formula	space group	system	method	mean Fermi velocity [×10⁵ m/s]
Rh3 Y1	P6_3/mmc	r2SCAN structure	r²SCAN	3.81
Pd1 Sb1 Te1	P2_13	r2SCAN structure	LAK	5.65
Na	Im-3m	r2SCAN structure	GGA-PBEsol	10.3
Al1 Au2	Pnma	r2SCAN structure, axes b < a < c	HSE06	11.9
In1 Pt2 Y1	P6_3/mmc	r2SCAN structure	r2SCAN with spin–orbit coupling	5.84
As1 Cu2	P4/nmm	r2SCAN structure	r²SCAN	8.42
La2B3Br	P-6m2	r2SCAN structure	GGA-PBEsol	2.37
B3 Ni1 W3	Cmcm	r2SCAN structure, axes a < b < c	r²SCAN	5.28
C4 Os1 Sc3	Immm	r2SCAN structure, axes a < b < c	r²SCAN	4.61
Au5 K1	P6/mmm	r2SCAN structure	LAK	11.1
Mn5Si3-type Zr5Si3	P6_3/mcm	r2SCAN structure	r2SCAN with spin–orbit coupling	4.14
Al3 Si2 Y2	C2/m	r2SCAN structure, axes b < c < a	LAK	7.62